Computed values

According to RPBE, diffusion of the interstitial B along the (101)[010] symmetric tilt grain boundary in θ-CuAl2 (remark: not checked against measurements; a lower structure of the clean boundary exists) has a segregation energy of the defect from the CuAl$_{2}$ lattice interior (negative = trapped at the boundary) of -0.29 eV.